Formula & Symmetry & System & Method & Remark & Energy relative to the I4mm order with 50% unlike pairs [meV/atom] \\
\hline
tetragonal V5W3Pd4 & #107 & I4mm ordered phase, 33% dissimilar pairs & HISS & doubtful: it includes the strain energy of another functional's geometry & -20.08 \\